DFT results

Formula, Symmetry, Method, Remark, Result, experiment
Ta₅W₂, "R3̄m, rhombohedral", EAM (force field), -, Hill shear modulus 87.18 GPa; E_Hill 230.9 GPa; second-order elastic constant C11 346.9 GPa; second-order elastic constant C12 163.8 GPa; second-order elastic constant C13 148.8 GPa; second-order elastic constant C33 356.7 GPa, -
CrPd₃Au, "C2/c, monoclinic", MACE-MPA-0 (machine-learned potential), not the ground state, Hill shear modulus 49.75 GPa; E_Hill 133.9 GPa; ν (Hill average) 0.346; isotropic aggregate VP 4.202 km/s; isotropic aggregate VS 2.038 km/s; ΘD (elastic) 272.0 K, -
La₃Rh₂CuIn₃, "P6̄2m, hexagonal", PET-OMAD-S (machine-learned potential), -, Hill shear modulus 21.87 GPa; E_Hill 59.86 GPa; second-order elastic constant C11 97.76 GPa; second-order elastic constant C12 55.72 GPa; second-order elastic constant C13 72.66 GPa; second-order elastic constant C33 88.09 GPa, -
Cs₂In₂As₂O, "C2/m, monoclinic", GGA-PBEsol, -, Hill shear modulus 16.92 GPa; E_Hill 41.99 GPa; ν (Hill average) 0.240; isotropic aggregate VP 3.033 km/s; isotropic aggregate VS 1.773 km/s; ΘD (elastic) 190.2 K, -
Ga₂SiSe, "I4̄2d, tetragonal", HSE06 hybrid DFT, -, Hill shear modulus 37.87 GPa; E_Hill 94.33 GPa; second-order elastic constant C11 94.04 GPa; second-order elastic constant C12 45.51 GPa; second-order elastic constant C13 43.46 GPa; second-order elastic constant C33 103.5 GPa, -
ZrTi3Ni4In2Sb2, C2, PET-OMat-S (machine-learned potential), -, Hill shear modulus 63.45 GPa; E_Hill 160.1 GPa; largest normal-mode wavenumber at the simulation cell's Brillouin-zone center 253.8 1/cm; mixing energy relative to Ti₂Ni₂InSb and Zr₂Ni₂InSb in the I4̄2d structure 12.46 meV/atom; ν (Hill average) 0.261; isotropic aggregate VP 5.204 km/s, -
Na2LiRh3S6, R-3, HSE06 hybrid DFT, -, Hill shear modulus 40.18 GPa; E_Hill 102.5 GPa; mixing energy relative to LiRhS₂ and NaRhS₂ in the P3̄m1 structure 12.75 meV/atom; ν (Hill average) 0.275; isotropic aggregate VP 5.376 km/s; isotropic aggregate VS 2.994 km/s, -
AlP₃, "R3̄m, rhombohedral", PET-OMAD-S (machine-learned potential), -, Hill shear modulus 35.71 GPa; E_Hill 92.05 GPa; second-order elastic constant C11 149.4 GPa; second-order elastic constant C12 52.57 GPa; second-order elastic constant C13 44.77 GPa; second-order elastic constant C33 91.71 GPa, -
Ca₄MgTe₅, "Immm, orthorhombic", SevenNet-0 (machine-learned potential), -, Hill shear modulus 20.49 GPa; E_Hill 52.53 GPa; largest normal-mode wavenumber at the simulation cell's Brillouin-zone center 207.2 1/cm; ν (Hill average) 0.282; isotropic aggregate VP 3.954 km/s; isotropic aggregate VS 2.180 km/s, -
ordered In₀.₅Ga₀.₅As₀.₅Sb₀.₅, "P3m1, trigonal", SevenNet-l3i5 (machine-learned potential), -, Hill shear modulus 19.42 GPa; E_Hill 50.50 GPa; second-order elastic constant C11 68.02 GPa; second-order elastic constant C12 27.70 GPa; second-order elastic constant C13 28.42 GPa; second-order elastic constant C33 74.56 GPa, -
Fe₄Pt₂Pd₂GaSi₂Ge, "I4mm, tetragonal", SevenNet-0 (machine-learned potential), -, Hill shear modulus 25.70 GPa; E_Hill 73.86 GPa; largest normal-mode wavenumber at the simulation cell's Brillouin-zone center 407.2 1/cm; mixing energy relative to Fe₂PtPdSiGe and Fe₂PtPdGaSi in the P4mm structure -0.473 meV/atom; ν (Hill average) 0.437; isotropic aggregate VP 4.622 km/s, -
Pt₂AuGa₂, "P4/mbm, tetragonal", PET-MAD-S 1.6 (machine-learned potential), -, Hill shear modulus 37.78 GPa; E_Hill 104.5 GPa; second-order elastic constant C11 192.8 GPa; second-order elastic constant C12 133.7 GPa; second-order elastic constant C13 116.4 GPa; second-order elastic constant C33 226.6 GPa, -
Ca₅Ir₃O₁₂, "P6̄2m, hexagonal", SevenNet-l3i5 (machine-learned potential), -, Hill shear modulus 54.46 GPa; E_Hill 139.8 GPa; second-order elastic constant C11 163.8 GPa; second-order elastic constant C12 73.20 GPa; second-order elastic constant C13 58.00 GPa; second-order elastic constant C33 283.0 GPa, -
Co₂Ni₅Pd, "Pm, monoclinic", MACE-MPA-0 (machine-learned potential), -, Hill shear modulus 96.73 GPa; E_Hill 250.8 GPa; largest normal-mode wavenumber at the simulation cell's Brillouin-zone center 290.6 1/cm; mixing energy relative to CoNi₃ and CoPd₃ in the R3̄m structure 35.07 meV/atom; ν (Hill average) 0.296; isotropic aggregate VP 6.005 km/s, -
Y₅GeTe₄, "I4/m, tetragonal", PET-OMAD-S (machine-learned potential), -, Hill shear modulus 28.13 GPa; E_Hill 73.90 GPa; second-order elastic constant C11 137.8 GPa; second-order elastic constant C12 38.43 GPa; second-order elastic constant C13 18.48 GPa; second-order elastic constant C33 169.2 GPa, -
Co3NiAg2Sb8, Cm, MACE-MPA-0 (machine-learned potential), -, Hill shear modulus 28.30 GPa; E_Hill 75.95 GPa; largest normal-mode wavenumber at the simulation cell's Brillouin-zone center 179.6 1/cm; ν (Hill average) 0.342; isotropic aggregate VP 3.810 km/s; isotropic aggregate VS 1.869 km/s, -
AgPt3Cu2Al10, Amm2, MACE-MPA-0 (machine-learned potential), -, Hill shear modulus 22.63 GPa; E_Hill 63.59 GPa; largest normal-mode wavenumber at the simulation cell's Brillouin-zone center 339.6 1/cm; mixing energy relative to Ag₂CuAl₅ and Pt₂CuAl₅ in the Cmmm structure 0.752 meV/atom; ν (Hill average) 0.405; isotropic aggregate VP 4.351 km/s, -
ordered Hf₀.₈₇₅Zr₀.₁₂₅Si, "Cm, monoclinic", PET-MAD-S 1.6 (machine-learned potential), -, Hill shear modulus 89.95 GPa; E_Hill 221.9 GPa; largest normal-mode wavenumber at the simulation cell's Brillouin-zone center 420.6 1/cm; mixing energy relative to HfSi and ZrSi in the Pnma structure 1.792 meV/atom; ν (Hill average) 0.234; isotropic aggregate VP 5.207 km/s, -
Pt₄CuAg₃Bi₈, "P3̄m1, trigonal", PET-MAD-S 1.6 (machine-learned potential), -, Hill shear modulus 22.20 GPa; E_Hill 60.37 GPa; second-order elastic constant C11 101.6 GPa; second-order elastic constant C12 58.91 GPa; second-order elastic constant C13 48.67 GPa; second-order elastic constant C33 129.5 GPa, -
gamma-tin(IV) nitride, -, GGA-PBEsol, -, Hill shear modulus 98.34 GPa; E_Hill 248.8 GPa; second-order elastic constant C11 263.4 GPa; second-order elastic constant C12 133.0 GPa; second-order elastic constant C44 129.5 GPa; ν (Hill average) 0.265, "shear modulus 64 GPa (γ, spinel, nanoindentation)"
La2Pt6Ga, C2/m, MACE-MPA-0 (machine-learned potential), -, Hill shear modulus 46.20 GPa; E_Hill 124.7 GPa; ν (Hill average) 0.349; isotropic aggregate VP 3.738 km/s; isotropic aggregate VS 1.800 km/s; ΘD (elastic) 223.3 K, -
BeZnSi₂As₄, "I4̄, tetragonal", PET-MAD-S 1.6 (machine-learned potential), -, Hill shear modulus 51.55 GPa; E_Hill 125.4 GPa; second-order elastic constant C11 120.3 GPa; second-order elastic constant C12 49.72 GPa; second-order elastic constant C13 50.10 GPa; second-order elastic constant C33 121.8 GPa, -
SrPdAg, "Imma, orthorhombic", PET-OMat-S (machine-learned potential), -, Hill shear modulus 24.87 GPa; E_Hill 65.82 GPa; ν (Hill average) 0.323; isotropic aggregate VP 3.576 km/s; isotropic aggregate VS 1.827 km/s; ΘD (elastic) 216.1 K, -
Pb8Se3S3, C2/m, SevenNet-l3i5 (machine-learned potential), -, Hill shear modulus 7.94 GPa; E_Hill 21.67 GPa; largest normal-mode wavenumber at the simulation cell's Brillouin-zone center 215.0 1/cm; ν (Hill average) 0.365; isotropic aggregate VP 2.187 km/s; isotropic aggregate VS 1.007 km/s, -